isolated system of one neutral copper atom and one neutral tungsten atom, lowest electronic state found, classical scattering, repulsive part of the potential, Cu projectile on a stationary W target, lab-frame energy / scalar-relativistic r²SCAN (remark: not checked against measurements) / Sn at 135 eV 214 eV Å² / Sn at 404 eV 418 eV Å² / Sn at 1346 eV 813 eV Å² / Sn at 4037 eV 1380 eV Å²
proton bound to O at the 180° domain wall on (100) in tetragonal BaTiO3, coherently strained on SrTiO3, defect in the +1 charge state at (0, 0.5, 0.5) of the non-polar reference cell, areal defect density on the wall 1/65 Å⁻², flat-wall migration / r²SCAN on r²SCAN+rVV10 geometries (remark: not checked against measurements) / energy barrier for moving the defect-free domain wall over the same wall area 0.312 eV
titanium (Ti) (P63/mmc), sheared along [-12-10] on (10-10), cell otherwise free to relax / r2SCAN meta-GGA (remark: this method missed its lab check; in r2SCAN the structure is unstable, or nearly so, even before it's strained; sensitive to the electronic smearing; earlier instabilities weren't tested) / theoretical shear strength at the first true-stress peak 4.09 GPa / theoretical strength as a fraction of the shear modulus (τth/μ) 0.079
clean (100) surface of TiN, bis(ethylcyclopentadienyl)ruthenium adsorbed on a full inhibitor layer of 1-hexyne (bound by BuCCH → C6H9* + ½ H2; 5.6 per nm²), 1.78 nm² supercell / r²SCAN+rVV10 (remark: not checked against measurements) / molecular ΔE_ads (negative for binding) -0.54 eV
hydroxylated monoclinic ZrO2(-111), with 4.5 bridging OH per nm², reaction O-H* + Ru(tmm)(CO)3 → O-Ru(CO)3(tmm·H)* (Ru(tmm)(CO)3 = tricarbonyl(trimethylenemethane)ruthenium) at a full inhibitor layer of butylphosphonic acid (bound by BuPO3H2 + OH* → PC4H10O3* + H2O; 4.5 per nm²), less one molecule per cell,, 1.33 nm² cell / rev-vdW-DF2//r²SCAN+rVV10 (remark: not checked against measurements; the reference layer relaxed to a lower form) / E(adsorbed products) − E(separated reactants) 2.18 eV
initially bare Si0.5Ge0.5(100), with buckled dimers (p(2×2)), after adsorbing 8.2 F per nm², removal of one surface atom as SiF3(g), 1.23 nm² surface cell / r²SCAN+rVV10 (remark: not checked against measurements; a rebuilt layer, which a real surface needn't reach; an upper bound; one random arrangement of the alloy) / lowest-energy removal cost among the sites examined, any ligands taken off the surface 2.99 eV
CuAu-I ordered InGaAs2 (P-4m2), Na migration by the interstitial mechanism, an ordered alloy, path: the lowest for long-range travel within one plane, charge +1 / r2SCAN meta-GGA (remark: a rival form or path lies close; not checked against measurements) / minimum eigenvalue of ΔPij = Pij(saddle) − ⟨Pij(ground state)⟩, averaged over orientations, P being the elastic dipole tensor (positive for expansion) -3.1 eV / ΔP2 (ΔP1 ≤ ΔP2 ≤ ΔP3), principal values of the saddle-point elastic dipole minus the orientation-averaged ground-state dipole, positive = expansive 3.2 eV / ΔP_max, largest principal elastic dipole of the transition state after subtracting the orientation-averaged ground-state dipole (positive for dilatation of the crystal) 4.0 eV
a bilayer of GaSe-type In2SSe (Se-In-In-S from the bottom) on InSe in AbbA CaaC stacking, sites lettered from the bottom, anions in capitals, strained to a common lattice / rev-vdW-DF2 (remark: not checked against measurements) / dipole potential step (upper vacuum relative to lower vacuum) -217.2 mV / rigid-layer shear (C) mode frequency 13.1 cm-1 / interlayer breathing frequency ωLB in the rigid-layer model 23.9 cm-1